## bare, unpassivated (001) surface of the monoclinic polymorph of HfO$_{2}$, Cl atom (bonded to Si; Cl-Si 2.16 Å) of intact adsorbed Si2Cl6, coverage 0.95 per nm²
r2SCAN ΔSCF on r2SCAN+rVV10 geometries results
remark: its lab check passed, but had no case like this; the surface is metastable, as it has a lower form; at best metastable, as a reacted form is lower
binding energy E$_{b}$ of the chlorine 2p3/2 level with respect to the vacuum level of the surface without adsorbates (calibrated to one measured line): 203.47 eV